Simulation summary

crystal & space group & system & functional & remark & result \\
\hline
(101) SrFe$_{2}$P$_{2}$ surface & I4/mmm & 3.6 Å thick layer & PBEsol+SOC & - & magnetization M 0.8 μ_B/atom \\
(100) NbSn$_{2}$ surface & I4/mcm & 10.3 Å thick layer & DFT (r2SCAN) & - & average nearest-neighbor distance 2.882 Å; vertical distance between the film's topmost and bottommost nuclei 9.032 Å; min. internuclear distance 2.786 Å \\
ZrMo$_{2}$O$_{8}$ & C2/m & $\mathrm{W_{Mo}}$ defect, substitution level 1/8 & DFT (r2SCAN) & doubtful: it includes the strain energy of another functional's geometry & substitutional energy -0.5 eV \\
(110) GaTaO$_{4}$ surface & C2/m & 10.8 Å thick layer & hybrid DFT (HSE06) & - & average nearest-neighbor distance 1.865 Å; vertical distance between the film's topmost and bottommost nuclei 9.382 Å; min. internuclear distance 1.786 Å \\
(001) LiMgCl$_{2}$Br surface & P2$_{1}$/m & 9.0 Å thick layer & HISS+SOC & - & computed minimum direct band gap 6.352 eV \\
InGaAlAs$_{3}$ & P3m1 & - & PBEsol+D3 & - & computed gap between the highest occupied and lowest unoccupied levels 0.051 eV \\
Ti$_{2}$NbWCo$_{2}$ & I4/mmm & - & r2SCAN+rVV10 & - & electronic density of states near the Fermi level (within about 0.4 eV) 0.919 states/eV per atom \\
NbNi2Sn & Fm-3m & (110) surface, 6.5 Å film & GAM & - & vacuum work function 4.4 eV \\
LaLuCu$_{2}$O$_{2}$Se$_{2}$ & P4mm & neutral $\mathrm{V_{La}}$ defect, cell size N$_{atoms}$ = 32 & DFT (r2SCAN) & - & mean outward displacement of first-shell atoms from the defect site 0.140 Å; displacement d$_{max}$ of the most displaced host atom 0.140 Å \\
Sr2AgGe2 & C2/m & - & DFT (r2SCAN) & - & average volume per atom 27 Å^3/atom \\
rock salt HfC & Fm$\bar{3}$m & $\mathrm{Pt_{Hf}}$ defect, substitution level 1/16 & hybrid DFT (HSE06) & - & substitutional energy 5.1 eV \\
Pd$_{13}$B$_{2}$ & P$\bar{1}$ & $\mathrm{C_{B}}$ defect, substitution level 1/4 & r2SCAN+SOC & - & electronic density of states near the Fermi level (within about 0.4 eV) 0.862 states/eV per atom \\
(100) Cd$_{5}$STe$_{4}$ surface & I$\bar{4}$m2 & 9.0 Å thick layer & DFT (r2SCAN) & - & surface energy per unit area 0.3 J m⁻² \\
MgTiNi$_{2}$Bi$_{2}$ & I$\bar{4}$2d & - & hybrid DFT (HSE06) & - & formation enthalpy -0.4 eV/atom \\
La3Rh7Au2 & C2/m & neutral La-on-Au antisite, 36-atom cell & HSEsol & - & electronic density of states near the Fermi level (within about 0.4 eV) 0.468 states/eV per atom \\
PdNiZn$_{5}$ & P4/mmm & $\mathrm{Al_{Ni}}$ defect, substitution level 1/4 & hybrid DFT (HSE06) & - & electronic density of states near the Fermi level (within about 0.4 eV) 0.268 states/eV per atom \\
ZrTaCo$_{2}$Ni$_{2}$ & Imm2 & - & PET-OMat-S (machine-learned potential) & - & formation enthalpy -0.3 eV/atom \\
(10$\bar{1}$0) Mo$_{2}$Zn surface & P$\bar{3}$m1 & 11.5 Å thick layer & DFT (LDA) & doubtful: it includes the strain energy of another functional's geometry & surface energy per unit area 3.4 J m⁻² \\
AlB2N3 & - & O substituting for N in a sheet, 16.7% O & hybrid DFT (HSE06) & doubtful & EA 2.5 eV \\
Cd$_{4}$OSe$_{2}$S & Pc & - & DFT (PBEsol) & - & formation enthalpy -0.7 eV/atom \\
(0001) CrRu$_{3}$ surface & P6$_{3}$/mmc & 4.2 Å thick layer & DFT (LDA) & - & electronic density of states near the Fermi level (within about 0.2 eV) 1.163 states/eV per atom \\
Mg2CdZnO4 & P3m1 & (11-20) surface, 6.7 Å film & DFT (LDA) & - & EA 4.4 eV \\
Zn$_{2}$SnSiAs$_{4}$ & P1 & - & PET-OMat-S (machine-learned potential) & - & formation enthalpy -0.1 eV/atom \\
TaW$_{7}$ & Pm$\bar{3}$ & $\mathrm{Zr_{Ta}}$ defect, substitution level 1/8 & PET-OMat-S (machine-learned potential) & - & substitutional energy 1.0 eV \\